First-principles data

| Compound | Symmetry | Functional | Formation energy [eV per atom] |
|---|---|---|---|
| TiMg₂S₄ | P3̄m1 | DFT (PBEsol) | -1.31 |